Simulation summary

SevenNet-l3i5 (machine-learned potential) gives VSi2C3 in Cmc21 (Cmc21 order with 33% unlike pairs) an energy per atom referenced to the Cmc21-ordered phase with 44% unlike pairs of -51.06 meV/atom.